Simulation summary

## TiNiAl2 (space group I4/mmm, #139)
r2SCAN results
density of states within about 0.2 eV of the Fermi energy: 0.637 states/eV per atom
average vF: 3.211 10⁵ m/s
spin polarization P close to the Fermi level: 48.15 %
largest local magnetic moment (spin contribution): 1.198 Bohr magnetons

## Sc2Al, (10-10) film, about 13 Å thick, with Mg for the outermost Sc
PBEsol results
average nearest-neighbor distance ⟨dNN⟩: 2.854 angstrom
thickness between the outermost atoms: 11.55 angstrom
separation between a replacement atom and the closest atom in the rest of the thin film: 2.924 angstrom

## protactinium dicarbide (PaC2) (space group I4/mmm, #139), (001) facet, film thickness 12.2 Å
PBEsol results
density of states within about 0.2 eV of the Fermi energy: 0.904 states/eV per atom

## Ni2As (space group P-62m, #189)
MACE-MPA-0 (machine-learned potential) results
bulk modulus K: 155 GPa

## Pt2AgZn(110) slab (space group P4/mmm, #123), film thickness 6.1 Å
r2SCAN results
remark: doubtful: it includes the strain energy of another functional's geometry
surface energy σ: 1.66 J/m²

## trigonal tellurium, neutral Va_{Te}, 27-atom supercell, elemental reference states
revPBE+D3(BJ) results
remark: doubtful: it includes the strain energy of another functional's geometry
defect formation enthalpy ΔHf: 1.46 eV
observed: Te (P3121): vacancy formation energy = 0.8 eV (single crystal, approximate, from quenched-in acceptor concentration attributed to vacancies, quenching)

## SnSi3(11-20) slab (space group P3m1, #156), 6.0 Å thick hydrogen-passivated film
HSEsol results
E_vac − E_CBM: 2.84 eV

## PNbS4 (space group I-4), (100) surface, 5.6 Å film
PBEsol results
remark: doubtful: the cells may differ in a second way, such as a distortion that only some of them made, so their differences needn't come from the stated change
E_vac − E_CBM: 4.73 eV

## B2 PdCu(110) slab (space group Pm-3m, #221), film thickness 8.5 Å
PBE results
work function: 5.04 eV

## gallium(III) antimonide (GaSb), (110) film, film thickness ~13 Å
rSCAN results
E_vac − E_CBM: 4.15 eV

## Be2PI (space group R3m, #160), sheet, 3-layer-thick film
PBE+D3(BJ) results
energy of cleavage: 0.52 J/m²

## Pd3PtS4 (space group Fmmm)
PBEsol results
V/N: 18.4 Å3/atom

## diamond-cubic Ge (space group Fd-3m), (111) surface, 10.0 Å film, hydrogen-capped
PBE results
VBM depth below vacuum: 4.54 eV

## TaNbCN (space group Pmm2), O substituting for N, 25% O
TPSS results
density of states within about 0.4 eV of the Fermi energy: 0.447 states/eV per atom

## TaWMo10 (space group I4/mmm, #139)
PBE+SOC results
density of states within about 0.4 eV of the Fermi energy: 0.578 states/eV per atom

## Fe3Co(010) slab (space group Cmmm, #65), film thickness 4.0 Å
PBEsol results
average nearest-neighbor distance ⟨dNN⟩: 2.364 angstrom
height difference between the highest and lowest nuclei in the film: 1.952 angstrom
shortest interatomic contact: 2.299 angstrom

## InGaAs2 (space group P3m1, #156)
PBE results
cell parameter a: 4.211 angstrom
lattice constant c: 6.953 angstrom
density ρ: 5.200 g/cc
average nearest-neighbor distance ⟨dNN⟩: 2.543 angstrom
shortest interatomic contact: 2.496 angstrom

## TiPtSi(001) slab (space group Pnma, #62), film thickness 14.7 Å
PBEsol results
work function: 4.34 eV

## Co3NiSi4 (space group R3, #146), Cu_{Ni}, 1 in every 4 substituted
MACE-MPA-0 (machine-learned potential) results
substitution energy E_sub: 1.46 eV

## Ge5SiN8 (space group I-4)
PET-MAD-S 1.6 (machine-learned potential) results
ΔEf: -0.31 eV/atom

## BaGa2H2 (space group P-3m1), C substituting for H, 1 in 12
PBE results
remark: doubtful
density of states within about 0.4 eV of the Fermi energy: 0.193 states/eV per atom

## TiIrO4 (space group Cmmm, #65), neutral Va_{O} (next to 2 Ir and 1 Ti), 24-atom supercell, elemental reference states
PBE results
defect formation enthalpy ΔHf: 3.45 eV

## Au4PbBi (space group F-43m, #216), neutral Va_{Pb}, 24-atom supercell
PBE results
density of states within about 0.4 eV of the Fermi energy: 0.379 states/eV per atom

## TiNb (space group Cmmm, #65)
revPBE+SOC results
density of states within about 0.2 eV of the Fermi energy: 1.713 states/eV per atom
average vF: 3.542 10⁵ m/s